First-principles data

With DFT-PBEsol, we obtain for KCr2F7 (space group Cmmm) (remark: not the ground state) a magnetic moment of 0.60 μB/atom.

Calculations on HfTi2Zn3 (space group P4/mmm, no. 123) with DFT-HSE06 (remark: without LO-TO splitting) yield a highest zone-center phonon of 247 cm-1.